r²SCAN predicts that cubic ZrNiPtAl (space group F$\bar{4}$3m, cubic) has a reflectance dip wavelength of 730 nm and a R at the reflectance dip of 30 %.